Within DFT (PBEsol), the (100) surface of FeCo8 (I4/mmm) (11.1 Å film) is found to have a mean distance to the closest neighbouring atom of 2.384 Å, a slab thickness between the outermost nuclei of 9.617 Å and a minimum nearest-neighbour distance of 2.329 Å.

Within OFR2, a neutral O interstitial defect (O_i) in MgHf4In5 (P4/mmm, No. 123) (40-atom cell) is found to have a density of states within about 0.4 eV of the Fermi energy of 0.531 states/eV per atom.

Mo substituting for Ti (Mo_Ti) in TiNbSi2As2 (P4mm, No. 99) (1 in 4) was studied in OFR2 (remark: doubtful: it includes the strain energy of another functional's geometry), where its substitution energy equals 0.8 eV.

Pt substituting for Mo (Pt_Mo) (site 1 of 2) in MoN (molybdenum mononitride) (P31c, No. 159) (1 in 24) was studied in AM05 (remark: doubtful: it includes the strain energy of another functional's geometry), where its substitution energy equals 4.3 eV.

Within r2SCAN meta-GGA, Ag6NbSbSe6Te2 (R3m, No. 160) is found to have a hole effective mass (harmonic mean over directions) of 0.702 m₀ and a ΔE_mix vs. R3m Ag3NbSe3Te and R3m Ag3SbSe3Te of -2.934 meV/atom.

Ti3Ta3GeSi2 (P-62m, No. 189) was studied in r2SCAN meta-GGA, where its bulk modulus K equals 186 GPa.

LaFeSi3 (I4mm) was studied in HISS, where its calculated electronic band gap equals 0.0 eV.

A (1 0 0) slab of AgSbS2 (silver antimony sulfide) (Pnma, No. 62) (12.3 Å film) was studied in PET-OMat-S (machine-learned potential), where its γ_surf equals 0.3 J/m².